Simulation summary

Crystal, Space group, System, Functional, Average surface energy [J/m²], Average tensile surface stress (τ_11 + τ_22)/2 [N/m]
ordered Sb2Se1.5S1.5, "Pmc21, no. 26", "(011)-oriented surface, terminated by S over S and, on the other side, terminated by S over Se", r²SCAN+rVV10, 0.30, 0.2